- low-density a-InGaZnO4 model with ρ = 5.24 g·cm⁻³, O atom (neighbours Zn at 1.89 Å (which has 4 O), Zn at 2.02 Å (4 O), In at 2.15 Å (5 O), In at 2.17 Å (6 O); 2.45 Å from the defect) at interstitial H (charge 0; as H on metal; nearest metals Zn at 1.7 Å, Zn at 2.3 Å, Zn at 2.9 Å, Ga at 3.1 Å and In at 3.4 Å): HSE06 on r2SCAN geometries (remark: a learned potential made the glass; this form is never the stable one in HSE06) A_iso(¹⁷O) -50.7 MHz, smallest-magnitude principal value of the ¹⁷O hyperfine tensor -37.4 MHz, intermediate-magnitude principal value of the ¹⁷O hyperfine tensor -37.6 MHz, principal value of A(¹⁷O) with the largest magnitude -77.1 MHz
- Ga2O3 in the amorphous phase, O atom (neighbours Ga at 1.88 Å (which has 4 O), Ga at 1.89 Å (3 O), Ga at 1.92 Å (4 O); 2.89 Å from the defect) at an O vacancy (charge +1; the missing O was bonded to 3 Ga; nearest metals Ga at 1.8 Å, Ga at 1.8 Å, Ga at 1.9 Å, Ga at 3.4 Å and Ga at 3.5 Å): LAK on r2SCAN geometries (remark: not checked against measurements; a learned potential made the glass; this form is never the stable one in HSE06) A_iso(¹⁷O) -62.1 MHz, smallest-magnitude principal value of the ¹⁷O hyperfine tensor -49.4 MHz, intermediate-magnitude principal value of the ¹⁷O hyperfine tensor -49.9 MHz, principal value of A(¹⁷O) with the largest magnitude -87.1 MHz
- amorphous gallium-zinc oxide (1:1 Ga:Zn), O atom (neighbours Ga at 1.86 Å (which has 4 O), Ga at 1.87 Å (4 O), Zn at 2.01 Å (4 O); 2.56 Å from the defect) at interstitial H (charge 0; as H on metal; nearest metals Zn at 1.7 Å, Zn at 2.0 Å, Ga at 3.0 Å, Ga at 3.1 Å and Ga at 3.1 Å): HSE06 on r2SCAN geometries (remark: a learned potential made the glass; this form is never the stable one in HSE06) A_iso(¹⁷O) -50.7 MHz, smallest-magnitude principal value of the ¹⁷O hyperfine tensor -34.5 MHz, intermediate-magnitude principal value of the ¹⁷O hyperfine tensor -34.7 MHz, principal value of A(¹⁷O) with the largest magnitude -82.8 MHz
- amorphous In-Ga-Zn oxide (In:Ga:Zn = 1:3:2), O atom (neighbours Ga at 1.86 Å (which has 4 O), Zn at 1.94 Å (4 O), Zn at 1.94 Å (4 O), In at 2.40 Å (4 O); 3.21 Å from the defect) at an O vacancy holding one H (charge 0; as H on metal; the missing O was bonded to 2 In and 1 Ga; nearest metals In at 1.7 Å, In at 2.0 Å, Ga at 2.2 Å, Zn at 3.4 Å and Zn at 3.5 Å): HSE06 on r2SCAN geometries (remark: not checked against measurements; a learned potential made the glass; this form is never the stable one in HSE06) A_iso(¹⁷O) -64.9 MHz, smallest-magnitude principal value of the ¹⁷O hyperfine tensor -53.9 MHz, intermediate-magnitude principal value of the ¹⁷O hyperfine tensor -54.0 MHz, principal value of A(¹⁷O) with the largest magnitude -86.7 MHz
- amorphous gallium-zinc oxide (5:1 Ga:Zn), O atom (neighbours Ga at 1.85 Å (which has 4 O), Ga at 1.90 Å (4 O), Zn at 2.16 Å (4 O), Ga at 2.17 Å (4 O); 2.48 Å from the defect) at an O vacancy holding one H (charge 0; as H on metal; the missing O was bonded to 2 Ga and 1 Zn; nearest metals Ga at 1.8 Å, Zn at 2.0 Å, Ga at 2.2 Å, Ga at 2.6 Å and Ga at 2.8 Å): HSE06 on r2SCAN geometries (remark: not checked against measurements; a learned potential made the glass; this form is never the stable one in HSE06) A_iso(¹⁷O) -61.9 MHz, smallest-magnitude principal value of the ¹⁷O hyperfine tensor -55.6 MHz, intermediate-magnitude principal value of the ¹⁷O hyperfine tensor -55.9 MHz, principal value of A(¹⁷O) with the largest magnitude -74.2 MHz
- amorphous gallium-zinc oxide (1:5 Ga:Zn), O atom (neighbours Zn at 1.93 Å (which has 3 O), Zn at 1.95 Å (4 O), Zn at 2.00 Å (4 O), Zn at 2.14 Å (5 O); 3.65 Å from the defect) at an O vacancy (charge +1; the missing O was bonded to 5 Zn; nearest metals Zn at 2.2 Å, Zn at 2.2 Å, Zn at 2.3 Å, Zn at 2.4 Å and Zn at 2.7 Å): r2SCAN meta-GGA (remark: not checked against measurements; a learned potential made the glass; it may ionize in a larger cell; this form is never the stable one in HSE06) A_iso(¹⁷O) -37.7 MHz, smallest-magnitude principal value of the ¹⁷O hyperfine tensor -29.2 MHz, intermediate-magnitude principal value of the ¹⁷O hyperfine tensor -29.4 MHz, principal value of A(¹⁷O) with the largest magnitude -54.6 MHz
- amorphous phase of In-Ga-Zn-O with 2:1:3 cation stoichiometry, O atom (neighbours Zn at 1.96 Å (which has 4 O), In at 2.06 Å (5 O), In at 2.20 Å (6 O), In at 2.23 Å (4 O); 2.74 Å from the defect) at an O vacancy (charge +1; the missing O was bonded to 2 In and 2 Zn; nearest metals Zn at 2.0 Å, In at 2.0 Å, In at 2.4 Å, Zn at 2.8 Å and In at 3.4 Å): LAK on r2SCAN geometries (remark: not checked against measurements; a learned potential made the glass; it may ionize in a larger cell; this form is never the stable one in HSE06) A_iso(¹⁷O) -54.9 MHz, smallest-magnitude principal value of the ¹⁷O hyperfine tensor -45.0 MHz, intermediate-magnitude principal value of the ¹⁷O hyperfine tensor -45.2 MHz, principal value of A(¹⁷O) with the largest magnitude -74.4 MHz
- amorphous phase of In-Ga-Zn-O with 1:1:2 cation stoichiometry, O atom (neighbours Zn at 1.99 Å (which has 4 O), Ga at 2.00 Å (4 O), Zn at 2.09 Å (4 O), In at 2.17 Å (4 O); 2.26 Å from the defect) at an O vacancy (charge +1; the missing O was bonded to 2 In and 1 Ga; nearest metals Ga at 1.8 Å, In at 2.2 Å, In at 2.2 Å, Ga at 3.3 Å and Ga at 3.5 Å): HSE06 on r2SCAN geometries (remark: not checked against measurements; a learned potential made the glass; it may ionize in a larger cell; this form is never the stable one in HSE06) A_iso(¹⁷O) -94.0 MHz, smallest-magnitude principal value of the ¹⁷O hyperfine tensor -83.0 MHz, intermediate-magnitude principal value of the ¹⁷O hyperfine tensor -85.0 MHz, principal value of A(¹⁷O) with the largest magnitude -115 MHz